Computed values

| Crystal | Space group | Theory | Result |
|---|---|---|---|
| tetragonal Sr2SiAs2F2 | P-4m2 | r2SCAN+rVV10 with independent particles and r2SCAN+rVV10's gap | ion-clamped dielectric constant within the independent-particle approximation (IPA) 8.29 |
| Ra3SnSe3S | Cmc21 | hybrid DFT (HSE06) | computed minimum direct energy gap 2.65 eV |
| trigonal In2Ga4O9 | P-3c1 | DFT (r2SCAN) | ΔHf -1.96 eV atom⁻¹ |
| BiAl(BO3)2 | R-3 | DFT (r2SCAN) | ΔHf -2.48 eV atom⁻¹ |
| tetragonal Ba2AgH4 | I4/mmm | DFT (r2SCAN) | ΔHf -0.42 eV atom⁻¹ |
| ThTe5 | Cmcm | r2SCAN+rVV10, for the best-conducting or the mean polarisation | lowest plasmon energy for the electric field along the most conductive direction or averaged over directions 16.84 eV |
| hexagonal BaPdHg | P63/mmc | DFT (r2SCAN) | magnetic moment 0.00 μB/atom |
| cubic SbPo | Fm-3m | r2SCAN+rVV10 | volume 33.0 A^3/atom |